CaAuZn3 (I4mm)
functional: r2SCAN+D3(BJ)-ATM
energy of formation: -0.40 eV/atom

Pt3SnZrSe10 (P3m1), at 1.5 GPa
functional: HISS
density of states within about 0.4 eV of the Fermi level: 0.066 states/eV per atom